Computed values

Calculations on BiRhSr (P2$_{1}$/c) with DFT-r2SCAN yield a density of 7.99 g/cm³, an energy above competing phases of 44 meV/atom, a cohesive energy of 3.81 eV/atom and a states at Fermi level of 0.26 per eV per atom.
Calculations on WTeSe (C2/m) with r2SCAN+D4 yield a shear modulus of 23 GPa and a Young's modulus of 59 GPa.
With the study of doping limits (r2SCAN, against HSE06's band edges), we obtain for aluminum arsenide a n-type doping limit below the conduction-band bottom of -0.57 eV and a p-type doping limit above the valence-band top of -0.33 eV.
Calculations on a (1 0 2)-oriented surface of AlCuEr$_{2}$ (P4/mmm) with r2SCAN+rVV10 yield a surface energy of 1.4 J/m².
With r2SCAN+U, we obtain for Ti$_{6}$Ba$_{2}$O$_{13}$ (C2/m) a formation energy of -3.3 eV per atom.
With DFT-r2SCAN, we obtain for GaHf$_{4}$C$_{2}$ (R$\bar{3}$m) a density of 11.77 g/cm³, an energy above competing phases of 72 meV/atom, a cohesive energy of 7.01 eV/atom and a states at Fermi level of 0.31 per eV per atom.
With DFT-r2SCAN, we obtain for Na$_{2}$SnS$_{2}$O$_{8}$ (R$\bar{3}$m) a bulk modulus of 53 GPa.
Calculations on Ni5Al6 (P-3m1) with DFT-r2SCAN yield a formation energy of -0.6 eV per atom.
Calculations on interstitial magnesium in Nb$_{4}$SrO$_{6}$ (P4/mmm) with DFT-r2SCAN yield a binding energy of one added Mg atom of -0.95 eV, a voltage for one added Mg atom of -0.48 V, a volume that one added Mg atom takes up of 10.8 Å³ and a change of the cell's net moment with one Mg atom added of 0.00 μB.
Calculations on a (11$\bar{2}$0)-oriented surface of α-lithium aluminum hexahydride with DFT-r2SCAN yield a surface energy of 0.5 J/m².
With DFT-r2SCAN, we obtain for a (2 1 1)-oriented surface of ZnCa$_{2}$As$_{2}$ (Ibam) a surface energy of 0.7 J/m².
With DFT-r2SCAN, we obtain for interstitial helium in PtNiSi$_{2}$ (P2$_{1}$/m) a binding energy of one added He atom of -3.11 eV, a volume that one added He atom takes up of 6.4 Å³ and a change of the cell's net moment with one He atom added of 0.00 μB.
Calculations on Cu$_{3}$La$_{4}$Si (Pmm2) with DFT-r2SCAN yield a mean energy of a set of vacancies of 1.11 eV.
Calculations on Y3TaN4 (Cmmm) with DFT-PBEsol yield a magnetic moment of 0.0 μB per atom.
With DFT-HSE06, we obtain for GaCu$_{2}$BSe$_{4}$ (I$\bar{4}$) a formation energy of -0.4 eV per atom.
With DFT-r2SCAN, we obtain for a (1 1 0)-oriented surface of GaCoMn (I4mm) an adsorption energy of H by r2SCAN of -0.31 eV, an adsorption energy of S by r2SCAN of -1.57 eV and an adsorption energy of H less that of S by r2SCAN of 1.26 eV.